Calculations on interstitial lithium (Liᵢ) diffusion in zinc-blende GaAs (1+ charge state) with RPA+ on r2SCAN's orbitals yield a barrier to long-range migration in 3D of 0.54 eV.

Calculations on S migration by the interstitial mechanism in SiO2 (α-quartz, charge -2) with r2SCAN (remark: this method missed its lab check) yield a migration barrier along [0 0 1] of 0.46 eV.